Calculated properties

## α-Al2O3 (space group R-3c), fluorine-zinc pair (F_O–Zn_Al), charge -1, spin 1/2, about C1 symmetry, nucleus: Al with 6 O at 1.85 to 1.98 Å, 4.71 Å from the atom with the most spin
PBEsol on HSE06 geometries results
remark: this charge is never the stable one; the isotropic part lacks core polarization
isotropic ²⁷Al HFCC: 52.5 MHz
²⁷Al anisotropic hyperfine constant b (A∥ = a + 2b): 1.37 MHz